First-principles data

interstitial H near the interface of amorphous Al2O3 on ZnO(11-20) (1.8 Å into the amorphous Al2O3 from interface 1, bonded to 1 O at charge +1, bonded to 1 Al at charge -1) was studied in HISS (remark: one site in one model; one charge is only metastable; not converged with the cell's size; the same calculation in HSE06 missed its lab check), where its E(+1/0) − E_V, with E_V of ZnO equals 6.20 eV and its E(+1/-1) − E_V, with E_V of ZnO equals 4.21 eV.